The (11$\bar{2}$2) surface of Ho5 Tl4 (P6$_{3}$/mcm, No. 193) was studied in GGA-PBEsol, where its work function equals 3.67 eV.